Simulation summary

SrPd$_2$SnP (I4mm, tetragonal), (001) biaxial strain, ε = -2.4%
functional: DFT (LDA)
average DOS within approximately ±0.2 eV of the Fermi level: 0.502 states/eV per atom

Sc$_6$ZnSe$_2$ (P-62m, hexagonal)
functional: DFT (PBEsol)
average DOS within approximately ±0.2 eV of the Fermi level: 1.294 states/eV per atom

Sc$_2$Au$_4$Cd$_3$ (P-3m1, trigonal)
functional: HSEsol
average DOS within approximately ±0.2 eV of the Fermi level: 0.415 states/eV per atom

Mg$_2$Au$_2$Ga (P4/mbm, tetragonal)
functional: rev-vdW-DF2
average DOS within approximately ±0.2 eV of the Fermi level: 0.318 states/eV per atom

CoRhNi4Zn2C2 (I4/mmm)
functional: rev-vdW-DF2
average DOS within approximately ±0.2 eV of the Fermi level: 0.718 states/eV per atom

NbPd2 (Immm), at 6 GPa
functional: DFT (LDA)
average DOS within approximately ±0.2 eV of the Fermi level: 0.606 states/eV per atom
average Fermi velocity: 5.619 10⁵ m/s

HfPt$_2$Se$_3$Te$_3$ (P3m1, trigonal)
functional: OFR2
average DOS within approximately ±0.2 eV of the Fermi level: 0.257 states/eV per atom

Ba$_2$Pd$_2$Ag (C2/c, monoclinic), at the lattice parameters of Sr$_2$Pd$_2$Ag
functional: DFT (r2SCAN)
average DOS within approximately ±0.2 eV of the Fermi level: 0.430 states/eV per atom
isotropic shear modulus μ (Hill approximation): 20.76 GPa
VRH-averaged elastic modulus E: 56.73 GPa
Poisson's ratio ν$_H$ in the Hill approximation: 0.367
speed of sound (longitudinal, polycrystalline): 3.486 km/s
v$_t$ (polycrystal): 1.600 km/s

PtAl$_3$ (P6$_3$/mmc, hexagonal)
functional: OFR2
remark: doubtful
average DOS within approximately ±0.2 eV of the Fermi level: 0.440 states/eV per atom

B$_4$NPSb$_2$ (R3m, rhombohedral)
functional: DFT (PBEsol)
average DOS within approximately ±0.2 eV of the Fermi level: 0.082 states/eV per atom

InVF$_6$ (Fm-3m, cubic)
functional: AM05
remark: doubtful: the average over energy may be far from the value at the Fermi level itself, and can even change the other way
average DOS within approximately ±0.2 eV of the Fermi level: 1.008 states/eV per atom

Pt$_5$SnSb (P4/mmm, tetragonal), pressurized to 6 GPa
functional: hybrid DFT (HSE06)
average DOS within approximately ±0.2 eV of the Fermi level: 0.288 states/eV per atom